DFT results

Within DFT (r2SCAN), Nb at the Σ13 (431)[-111] symmetric tilt grain boundary in bcc Mo (one Mo atom replaced by solute per 1.01 nm² of GB, 3.5 Å from the boundary plane) (remark: this method missed its lab check) is found to have a segregation energy from substitutional solution in bulk molybdenum (negative when the solute is bound) of 0.05 eV.